The reaction O-H* + Hf(NMe2)4 → O-Hf(NMe2)3* + HNMe2 (Hf(NMe2)4 = tetrakis(dimethylamido)hafnium) at a full inhibitor layer of phenylphosphonic acid (bound by PhPO3H2 + OH* → PC6H5O3* + H* + H2O; 3.3 per nm²) on amorphous HfO2 with 6.7 OH per nm² (1.19 nm² cell, gas at 10 Pa) was studied in transition-state theory on ωB97M-V//r2SCAN+rVV10 (remark: not checked against measurements; a lower path may exist; one patch of a glass that a learned potential made; with estimated vibrations), where its log10 of the rate constant of the reaction from the adsorbed state in s⁻¹ (250 °C) equals -15.2.